First-principles data

freestanding (101)-oriented tetragonal Hf0.5Zr0.5O2 (P42/nmc) thin film with a thickness of 8 cation layers, indexed on a 3.6 × 3.6 × 5.2 Å cell, Hf and Zr in alternate planes, in-plane lattice relaxed, with areas as cut, bare by r2SCAN+rVV10 (remark: the same calculation in HSE06 missed its lab check; the k-mesh can miss a band edge) → E_vac − E_VBM(bulk) on the side with the higher vacuum level 7.84 eV, IP (bulk VBM, lower-vacuum-level side) 7.59 eV
Pca2_1 HfO2 (011) slab in vacuum (8 cation layers), polar axis ∥ c, 1×2 cell (74 Å²), F⁻ added on the (+) face and O→F substitution on the (−) face, 1 each per cell by one-shot HSE06 on r2SCAN+rVV10 orbitals and geometries (remark: not checked against measurements; the k-mesh can miss a band edge) → ionisation potential at the positive polar surface 7.57 eV, ionisation energy at the polarisation's negative face 7.96 eV, electron affinity of the positive polar surface 2.41 eV, χ (P⁻ surface) 2.80 eV, calculated bandgap energy (counting any surface states) 5.16 eV
Pca2_1 ZrO2 (100) slab in vacuum (6 cation layers), polar axis ∥ c, double-sided HCl adsorption at 1 per 26 Å² per face by HSE06 on r2SCAN+rVV10 geometries (remark: not checked against measurements; sensitive to the arrangement of H; the k-mesh can miss a band edge) → IP (average of both sides) 8.46 eV, mean electron affinity of the two faces 3.57 eV, calculated bandgap energy (counting any surface states) 4.89 eV